First-principles data

r2SCAN+rVV10 predicts that the reaction Si-H + H2O → Si-OH + H2 of one molecule with one Si-H bond in hydrogenated amorphous silicon nitride (SiN:H) with 20% H (modelled as Si44N62H26) (at one 1.48 Å bond picked for a low transition state, with the attacked Si bonded to 1 H and 3 N, and the leaving H to 1 Si, with the molecule beside it, before it reacts) (remark: the glass is a bond-switching model) has a Si–H distance for the scissile bond (attacked to departing atom) of 1.48 Å, a Si···O separation of the attacked centre and the guest molecule's O of 5.23 Å, a distance d(O–H) between the molecule's O and the H being transferred of 0.99 Å and a H–H distance between the leaving and transferred atoms of 3.87 Å.

r2SCAN+rVV10 predicts that the reaction Si-H + H2 → Si-H + H2 of one molecule with one Si-H bond in hydrogenated amorphous silicon carbon nitride (SiCN:H) with 39 at.% H (model composition Si₃₆N₂₂C₂₈H₅₄) (at one 1.5 Å bond picked as typical, with the attacked Si bonded to 1 H, 1 N and 2 C, and the leaving H to 1 Si, with the molecule beside it, before it reacts) (remark: the glass is a bond-switching model) has a Si–H distance for the scissile bond (attacked to departing atom) of 1.50 Å, a separation between the Si under attack and the incoming molecule's attacking H of 3.93 Å, a r(attacking H···transferred H) of 0.75 Å and a H–H distance between the leaving and transferred atoms of 2.63 Å.

r2SCAN+rVV10 gives the reaction Si-H + HF → Si-F + H2 of one molecule with one Si-H bond in amorphous SiC:H with a hydrogen content of 42 at.% (simulation cell Si₄₀C₄₄H₆₀) (at one 1.5 Å bond picked for a low product, with the attacked Si bonded to 1 H and 3 C, and the leaving H to 1 Si, with the molecule beside it, before it reacts) (remark: the glass is a bond-switching model) a Si–H distance for the scissile bond (attacked to departing atom) of 1.53 Å, a Si···F separation of the attacked centre and the guest molecule's F of 3.49 Å, a distance d(F–H) between the molecule's F and the H being transferred of 0.95 Å and a H–H distance between the leaving and transferred atoms of 1.45 Å.